Simulation summary

Crystal	Symmetry	System	Theory	Remark	V_rel (q = -3, E_F = VBM) [Å3]	Relaxation volume of the defect with charge -3, electron chemical potential at the CBM [Å3]	Slope of defect formation energy vs. (001) biaxial tensile strain, charge state -3, Fermi level at VBM [meV/%]	Change in formation energy per unit tensile strain under uniaxial stress along [100] of the tetragonal cell, charge state -3, Fermi level at the valence band maximum [meV/%]
CuAu-I ordered InGaAs2	P-4m2	gallium vacancy, alloy with ordered site occupancies, energetically preferred defect structure taken separately for each charge	DD-r²SCAN	not checked against measurements	-12.3	-60.2	124	61